DFT results

Calculations on the band of the Si-O stretch of OH bonded to Si (mixed with the bend of OH bonded to Si; motion of the slab's own bonds; the lower in wavenumber of 2 such; one mode per cell) at the reacting site after the step Hf-O-H* + SiMe3(NMe2) → Hf-O-SiMe3* + HNMe2 (earlier: HfCl4 binds at O-H and loses Cl as HCl, then H2O replaces the grafted group's Cl with OH, releasing HCl (three times)) on α-cristobalite SiO2(101) with 4.9 single silanols per nm² (1.6 nm² cell) with DFT (PBEsol) (remark: another conformer than in r2SCAN+rVV10; the product may have lower forms) yield a mean bond distance of the stretching bonds of 1.640 Å.